At the DFT-LDA level, C₂₈H₁₆N₂ (space group C2/c, #15) (pressure: 6 GPa) shows a calculated direct band gap of 1.325 eV. At the HSE level, Pb₃MgS₃Se (space group Pmmm, #47) shows a calculated direct band gap of 0.623 eV. At the DD-RSH-CAM level, WYN₃ (space group R3c, #161) shows a calculated direct band gap of 2.384 eV. According to evGW0@r2SCAN, ZnCdMgSe₃ (space group P6₃mc, #186) (pressure: 3 GPa) has a calculated direct band gap of 2.596 eV and a median energy of optical transitions of 7.147 eV. According to GW (G0W0@PBE), TeAsCl (space group C2/m, #12) has a calculated direct band gap of 1.629 eV. At the HSE level, monoclinic YHO₂ shows a calculated direct band gap of 5.881 eV. According to B3PW91, Cu₂LiNa₂FrP₂ (space group C2/m, #12) (pressure: 1 GPa) has a calculated direct band gap of 1.661 eV and a median energy of optical transitions of 4.391 eV. According to r²SCAN, ordered SrZr₀.₅Hf₀.₅O₃ (space group P2₁/c, #14) has a calculated direct band gap of 4.499 eV. According to DD-RSH-CAM, Mo₂SnHfO₁₀ (space group P1̄, #2) has a calculated direct band gap of 6.004 eV. According to HSE, FeC₄O₄ (space group Ibam, #72) (-2% [100] uniaxial strain) has a calculated direct band gap of 3.093 eV. According to r²SCAN, Al₄GaInSb₄P₂ (space group Cm, #8) (lattice parameters set to InGaAl₄Sb₄As₂ values) has a calculated direct band gap of 0.339 eV. At the HSE level, MgCd4O5 (space group I4/m) (+2% uniaxial strain along [100], other dimensions held) shows a calculated direct band gap of 2.407 eV and a uniaxial stress σ (positive in tension) of 3.911 GPa.